Computed values

[HSE06 hybrid DFT] an O vacancy near the interface of amorphous HfO2 on amorphous In3GaZn2O8, 2.9 Å into the amorphous In3GaZn2O8 from interface 1, at a site bonded to 2 Ga + 2 In (remark: one site in one model; shallow levels aren't counted; includes a wider rearrangement of the stack; a lower structure may be missing): stable charge across the gap of amorphous In3GaZn2O8 = 2 e
[HSE06 hybrid DFT] tin on the indium site with added hydrogen near the interface of a-Al2O3 on a-In3GaZn2O8, 0.0 Å into the a-Al2O3 from interface 1 (remark: one site in one model; shallow levels aren't counted): stable charge across the gap of amorphous In3GaZn2O8 = 2 e